AuAg (P-3m1, No. 164), (10-11) surface plane, 9.6 Å thick film by r2SCAN → DOS near E_F (about ±0.2 eV) 0.269 states/eV per atom
CaPtGe (P2_13, No. 198), substitutional tantalum on the calcium site, sublattice concentration 1/8 by PBEsol → energy of substitution 2.43 eV
Zr5Pb3P (P6_3/mcm, No. 193), neutral zirconium monovacancy (8-fold site), 36-atom supercell, referenced to the pure elements by PBEsol → energy of formation 2.12 eV
Ir5Co4 (I4/mmm, No. 139), (100) surface plane, 7.8 Å thick film by r2SCAN (remark: not the ground state) → average nearest-neighbour interatomic distance 2.473 angstrom, distance between the top and bottom atomic planes of the slab 6.410 angstrom, shortest interatomic distance d_min 2.314 angstrom
Ti2NiAl (I4/mmm, No. 139), (100) surface plane, 8.2 Å thick film by HSE06 → calculated E_g 0.00 eV
PbCl2-type SnCl2, substitutional gold on the tin site, sublattice concentration 1/8 by TPSS (remark: doubtful: it includes the strain energy of another functional's geometry) → energy of substitution 3.24 eV
ZrSe3 (P2_1/m, No. 11), substitutional tungsten on the zirconium site, sublattice concentration 1/12 by GFN1-xTB (tight binding) → calculated energy gap between occupied and unoccupied states 0.000 eV
Mg6MnGa2 (P-62m, No. 189), (10-10) surface plane, 13.9 Å thick film by PBEsol+DMFT (remark: not the ground state) → largest screened d-shell local moment in the paramagnetic phase 3.510 μB, largest instantaneous d-shell magnetic moment 3.614 μB
ScFeGe (P4/nmm, No. 129), substitutional chromium on the iron site, sublattice concentration 1/8 by PBEsol → energy of substitution 0.49 eV
Pt8Sn (I4/mmm, No. 139) by SevenNet-l3i5 (machine-learned potential) → compression modulus 221 GPa
KNaCu2Te2 (P-3m1, No. 164), (11-20) surface plane, 8.8 Å thick film by LDA → calculated minimum direct band gap 1.485 eV
Pd9PtAl4 (P1), middle pair by HSE06 (remark: doubtful: it includes the strain energy of another functional's geometry) → defect–defect interaction energy (negative if attractive) 0.024 eV